DFT results

The reaction Ga(NMe2)2* + F* + Ga(NMe2)3(g) → Ga(NMe2)3* + GaF(NMe2)2(g) at a top Ga atom (originally bonded to 5 F) on GaF₃(011̄2) at its fivefold site (2.01 nm² cell) was studied in RPBE//r2SCAN+rVV10 (remark: not checked against measurements; a state may be metastable), where its reaction energy of the ligand uptake step equals 0.22 eV. Within HSE06 + one-dimensional multiphonon theory, a Rh substitutional on Hf (Rh_Hf) in monoclinic HfO₂ (net spin 0 μB at charge -3 and 1 μB at charge -4, in a metastable form at charge -3) (remark: a lower electronic state was found; one charge is never the lowest (negative U); the repulsion is overstated; depends on where the coupling is taken; such values missed their lab check badly, and real capture can be far faster) is found to have a σn(T = 300 K) for direct multiphonon capture of an electron at a defect of charge -3 of 2.2e-22 cm², a σn(T = 150 K) for direct multiphonon capture of an electron at a defect of charge -3 of 2.8e-24 cm², a σn(T = 450 K) for direct multiphonon capture of an electron at a defect of charge -3 of 1.7e-21 cm², an electron capture coefficient Cn at room temperature by direct multiphonon capture, initial charge state -3 of 2e-15 cm³/s and an Eσ for electron capture near 300 K, initial charge state q = -3 of 0.14 eV.